DFT results

Calculations on orthorhombic CaPdBi intermetallic [Pnma, no. 62] with r²SCAN (remark: metallic, and in good metals electrons carry most of the heat) yield a K/G of 2.48, a longitudinal acoustic velocity of 3.52 km/s, a transverse acoustic velocity of 1.81 km/s, a v_m of 2.02 km/s, a Debye temp. of 208 K and a theoretical minimum κ_L of 0.47 W m-1 K-1.
Calculations on AgMoAsO6 [P-31c] with r²SCAN yield a formation energy of -1.37 eV per atom.
With r²SCAN, we obtain for orthorhombic erbium cobalt silicide ErCo₃Si₂ [Imma, no. 74] a Bader partial charge averaged over Er sites of 1.62 e, a Bader partial charge averaged over Co sites of -0.65 e and a Bader partial charge averaged over Si sites of 0.17 e.
Calculations on tetragonal CuMn₂GeS₄ [I4̄2m, no. 121] with r²SCAN yield a reflectivity at 450 nm of 27 %, a reflectivity at 550 nm of 23 %, a reflectivity at 633 nm of 28 % and a reflectivity at 650 nm of 29 %.
With r2SCAN+rVV10, we obtain for tetragonal barium indium telluride Ba₄InTe₅ [I4, no. 79] a barycentre of the filled part of the Te 5s band referenced to the valence band edge E_v of -10.13 eV, a 5p-projected electron count per Te site in the occupied bands of 5.2 and a barycentre of the filled part of the Te 5p band referenced to the valence band edge E_v of -1.72 eV.
With r2SCAN+U, we obtain for KCo(CO3)(PO4) [P-1] an absolute value of the nuclear quadrupole coupling constant of cobalt of 134 MHz, a highest NQR transition frequency for Co of 27.4 MHz, an EFG V_zz (C) of 2.53 ×10²¹ V/m², a quadrupole asymmetry parameter for carbon of 0.69, an EFG V_zz (P) of -1.01 ×10²¹ V/m² and a quadrupole asymmetry parameter for phosphorus of 0.85.
Calculations on monoclinic Ag₄OF₂ [C2/m, no. 12] with r²SCAN yield a cell volume per atom of 14.3 Å³ per atom.
With r²SCAN, we obtain for orthorhombic Y₃GeSe₂ [Immm, no. 71] an yttrium 4d density of states at the Fermi energy per eV per yttrium atom of 0.44, a germanium 4s density of states at the Fermi energy per eV per germanium atom of 0.003, a germanium 4p density of states at the Fermi energy per eV per germanium atom of 0.11 and a selenium 4p density of states at the Fermi energy per eV per selenium atom of 0.055.
With r²SCAN, we obtain for monoclinic In₄Ga₃Sn₂ intermetallic [C2/c, no. 15] a 5s-projected electron count per In site in the occupied bands of 1.3, an In 5s-band center vs. E_F (occupied states) of -4.73 eV, a 5p-projected electron count per In site in the occupied bands of 1.7, an In 5p-band center vs. E_F (occupied states) of -3.65 eV, a 4s-projected electron count per Ga site in the occupied bands of 1.3 and a Ga 4s-band center vs. E_F (occupied states) of -5.52 eV.
Calculations on Y2ZnMnO6 [P21/c] with r2SCAN+U yield a hole effective mass along b of 5.1 m₀, a m_h at 20° to the (100) plane normal of 5.5 m₀ and an effective hole mass m_h parallel to [101̄] of 7.8 m₀.
Calculations on TlMoF4 [C2/c] with r2SCAN+U yield a hole effective mass at 7° from the a axis of 2.0 m₀, a hole effective mass along b of 6.0 m₀ and a hole effective mass at 7° from the c* axis of 9.2 m₀.
Calculations on CsCl-type GdAg with r²SCAN yield a Drude plasma frequency of 4.38 eV, a square root of the mean-square Fermi velocity of 5.61 ×10⁵ m/s and a product of resistivity and mean free path of 15.1 ×10⁻¹⁶ Ω m².